When titanite-type CaGe2O5 (C2/c) is calculated with GLLB-SC, the directional harmonic mean hole mass ⟨1/m_h*⟩⁻¹ is 3.000 m_e. We ran DFT-PBEsol on RuTi2 (P-3m1) and found that its magnetic moment per atom is 0.25 μ_B/atom. When O9Pb3Sn2Ta (P-3m1) is calculated with DFT (r2SCAN), the mean atomic volume is 13.8 Å3/atom. We ran DFT-PBEsol on dipotassium nickel tetrafluoride (I4/mmm) (remark: not the ground state) and found that its magnetic moment per atom is 0.29 μ_B/atom. When C2Cr3MoNb (Cm) (ε_[001] = +1%, uniaxial) is calculated with DFT (r2SCAN) (remark: doubtful: the average over energy may be far from the value at the Fermi level itself, and can even change the other way), the D(E) averaged from about 0.2 eV below to about 0.2 eV above E_F is 0.593 states/eV per atom. We ran AM05 on BaSr3Cd4Bi4S2 (Amm2) (at 3 GPa) (remark: doubtful) and found that its D(E) averaged from about 0.4 eV below to about 0.4 eV above E_F is 0.314 states/eV per atom. When Cr8Os (I4/mmm) is calculated with PET-OMat-S (machine-learned potential), the E_form is 0.03 eV per atom. We ran DFT (r2SCAN) on HfMoO5 (Amm2) (at 2 GPa) and found that its mean atomic volume is 13.8 Å3/atom. When Mo2V3 (R-3m) is calculated with DFT-PBEsol (remark: without LO-TO splitting), the highest-frequency Γ mode without LO–TO splitting is 278 cm-1. When CrNi (Pm-3m) is calculated with PBEsol+SOC, the largest single-site spin moment (m_max) is 2.397 Bohr magnetons and the largest absolute orbital contribution to an atom's magnetic moment is 0.009 Bohr magnetons. We ran DFT (r2SCAN) on Al2LaLuO6 (R32) and found that its mean atomic volume is 10.4 Å3/atom. We ran MACE-MPA-0 (machine-learned potential) on WMo2CrC4 (Imm2) (Imm2 order with 44% unlike pairs) and found that its relative energy E_rel (reference: Amm2 ordering) is -0.075 meV per atom. We ran EAM (force field) on Ni2Pt7 (Fmmm) and found that its mean atomic volume is 14.0 Å3/atom. When TaNb3B4 (Pm-3m) (-0.8% uniaxial strain along [110]) is calculated with DFT (LDA), the D(E) averaged from about 0.2 eV below to about 0.2 eV above E_F is 0.217 states/eV per atom. We ran HISS on CaFeGe2Ir (I-4m2) ((100) plane strained biaxially by +1.5%, remaining dimensions unchanged) and found that its magnetic moment per atom is 0.68 μ_B/atom. When copper zinc silicon selenide (Pmn2_1) is calculated with HSE12, the strong-absorption onset (α = 10 μm⁻¹) is 3.512 eV, the power reflection coefficient at 589 nm is 22.46 %, the index of refraction n for 589 nm light is 2.802, the imaginary refractive index (589 nm) is 0.003, the index of refraction n for 193 nm light is 2.667 and the imaginary refractive index (193 nm) is 1.515.